DFT results

(010) ordered Cd0.25Zn0.75Te surface in Cm, 8.7 Å thick
functional: DFT-r2SCAN
calculated lowest direct bandgap: 2.176 eV

InGa5S6 in P3m1, cadmium-for-indium substitution, 1 out of 4
functional: MGGAC
M_tot per cell: 1.047 Bohr magnetons
maximum spin magnetic moment on a single atom: 0.127 Bohr magnetons

Co2Ru4Ge2Si in Amm2
functional: DFT-HSE06
remark: doubtful: the cell isn't fully relaxed
magnetization M: 0.70 μB per atom

HfTa2AlC2 in P63/mmc, germanium-for-carbon substitution, 1 out of 16
functional: DFT-r2SCAN
ΔE_sub: 4.52 eV

SiSn in Pmna, Al substituting for Sn, 1 in 16
functional: MS-B86bl
mean density of states in a window of roughly ±0.4 eV centred on EF: 0.092 states/eV per atom

MgLa2Zn3In4 in C222, Cd substituting for In (site 2 of 3), 1 in 12
functional: DFT-PBEsol
ΔE_sub: 0.21 eV

Y2CuGa, (110) film, about 7 Å thick, with In for the outermost Ga
functional: DFT-PBEsol
remark: doubtful
mean density of states in a window of roughly ±0.2 eV centred on EF: 0.666 states/eV per atom

MgSc4C2S in P-6m2, neutral sulfur vacancy, 32-atom supercell, elemental reference states
functional: rev-vdW-DF2
remark: doubtful: it includes the strain energy of another functional's geometry
E_f: 4.64 eV

(11-20) ordered YAs0.5Sb0.5 surface in P63/mmc, 8.3 Å thick
functional: DFT-PBEsol
mean density of states in a window of roughly ±0.2 eV centred on EF: 0.146 states/eV per atom

Ir4Ni4Pd in I4/mmm
functional: HSEsol
atomic volume: 12.7 A^3/atom

Ag2Cr2O7 in P-1, magnesium-for-silver substitution (5-fold site), 1 out of 8
functional: SOGGA11
M_tot per cell: 1 Bohr magnetons
maximum spin magnetic moment on a single atom: 0.545 Bohr magnetons

(010) Mg2YNi surface in Cmcm, 9.9 Å thick
functional: r2SCAN+rVV10
mean density of states in a window of roughly ±0.2 eV centred on EF: 0.592 states/eV per atom

(100) Hg3STe2 surface in Imm2, 4.5 Å thick
functional: r2SCAN+D4
ionization potential: 5.37 eV

Cu4Zn3 in I4/mmm, neutral Cu-on-Zn antisite (next to 10 Cu and 4 Zn), 35-atom cell
functional: DFT-HSE06
mean density of states in a window of roughly ±0.4 eV centred on EF: 0.224 states/eV per atom

Pt3Ni, (100) film, t ≈ 8 Å, outermost Ni atoms replaced with V
functional: DFT-r2SCAN
magnetization M: 0.30 μB per atom

CdGaSbSe in R3m, (11-20) surface, 6.5 Å film
functional: DFT-r2SCAN
E_vac − E_CBM: 4.18 eV

CdZn3S3Te in Cm
functional: DFT-HSE06
calculated lowest direct bandgap: 1.212 eV

(10-11) Mg8Ag6Sn surface in R-3, 12.8 Å thick
functional: DFT-HSE06
E_vac − EF: 3.98 eV

Zr4NiSn in P4/mcc, Sb substituting for Sn, 1 in 4
functional: DFT-HSE06
mean density of states in a window of roughly ±0.4 eV centred on EF: 0.754 states/eV per atom

ZrSe2 in R-3m, sheet, 1 monolayer
functional: HSE06+D3
CBM effective mass: 0.38 m_e

SrTiSi2O7 in Cmcm
functional: PBEsol+DMFT
largest paramagnetic-state d-shell local moment at long times: 0.000 Bohr magnetons
largest instantaneous d-shell moment m_inst: 1.205 Bohr magnetons

Ru3PtPd2Si3 in Pm, neutral antisite silicon on the palladium sublattice (3-fold site), 36-site supercell
functional: r2SCAN+SOC
remark: doubtful: the cell, or its vacuum, may be too small for this result
mean density of states in a window of roughly ±0.4 eV centred on EF: 0.599 states/eV per atom

(11-20) NaLi2LaP2 surface in P-3m1, 10.7 Å thick
functional: LDA+SOC
E_surf: 1.04 J/m^2

(010) VTaO4 surface in P21/c, 9.4 Å thick
functional: GAM
remark: doubtful: it includes the strain energy of another functional's geometry
E_surf: 0.88 J/m^2

La2Sn2O7 pyrochlore
functional: GW (G0W0 from r2SCAN)
calculated largest energy gap near the Fermi level: 4.692 eV
calculated energy gap between occupied and unoccupied states: 4.692 eV
experiment: band gap 4.5 eV (pyrochlore)

(010) BiGaO3 surface in Pmc21, 17.6 Å thick
functional: HISS
remark: doubtful: it includes the strain energy of another functional's geometry
E_surf: 1.14 J/m^2

(101) SrRh2As2 surface in I4/mmm, 7.6 Å thick
functional: DFT-PBEsol
mean density of states in a window of roughly ±0.2 eV centred on EF: 0.339 states/eV per atom

CsKMgSnS4 in I222
functional: DFT-PBEsol
average ε∞: 4.535
static refractive index n(0) averaged over directions: 2.129

Na4InBr5 in I4/m, (100) surface, 19.2 Å film
functional: sX-LDA
calculated lowest direct bandgap: 2.917 eV

(010) Ag3O4 surface in P21/c, 4.6 Å thick
functional: MACE-MPA-0 (machine-learned potential)
E_surf: 0.74 J/m^2

orthorhombic LaTaO4, tellurium-for-tantalum substitution, 1 out of 4
functional: DFT-PBEsol
remark: doubtful: the moment doesn't fit the electron count, so bands are partly filled on this k-mesh
M_tot per cell: 0.501 Bohr magnetons
maximum spin magnetic moment on a single atom: 0.081 Bohr magnetons

TaNbO5 in C2, nitrogen-for-oxygen substitution (site 2 of 6), x_N = 10%
functional: DFT-r2SCAN
M_tot per cell: 1 Bohr magnetons